## cubic Bi3Sb [Fm-3m]
r²SCAN+SOC results
remark: doubtful: it includes the strain energy of another functional's geometry
energy of mixing from Sb and Bi in the Im-3m structure: 1.808 meV/atom